Crystal, Symmetry, Functional, Reflectance (450 nm) [%], Reflectance (550 nm) [%], Reflectance (633 nm) [%], Reflectance (650 nm) [%]
La2GaAl, P4/mmm, r2SCAN meta-GGA, 64, 61, 58, 60
Ca2YZn9, R-3m, r2SCAN meta-GGA, 50, 71, 74, 74
Y8P3Te3Se, R-3m, r²SCAN+rVV10, 28, 25, 28, 29
VMoAl, Cmcm, r2SCAN meta-GGA, 56, 55, 56, 56
CaIrGe, Pnma, r2SCAN meta-GGA, 38, 47, 47, 47
Hf4SnGe, P4/mcc, r2SCAN meta-GGA, 46, 45, 46, 46
Y3Mg2Au4, Amm2, r2SCAN meta-GGA, 54, 60, 58, 57
BaAu2Si2, Fddd, r2SCAN meta-GGA, 48, 47, 48, 49
Sr2GaAl3, Pmm2, r2SCAN meta-GGA, 44, 30, 49, 51
PrPd2Al, Pnma, r2SCAN meta-GGA, 52, 54, 56, 57
La3Ag9Al2, Immm, r2SCAN meta-GGA, 58, 65, 66, 66
Ni2SbAs3, Pm, r2SCAN meta-GGA, 60, 60, 59, 58
Y2Rh3ZnSi4, P-4m2, r2SCAN meta-GGA, 39, 44, 55, 56
Y2MgRh4Si3, P-4m2, r2SCAN meta-GGA, 55, 50, 53, 54
HfCuAu2, Pmmn, r2SCAN meta-GGA, 45, 51, 55, 56
Ti6CS2, C2/m, r2SCAN meta-GGA, 50, 53, 54, 55